Computed values

According to r²SCAN+D3(BJ)-ATM, Cd_{Hg} (site 1 of 2) in Hg (elemental mercury) (space group P63/mmc) (doped with 25% cadmium) has a calculated gap between filled and empty levels of 0.000 eV.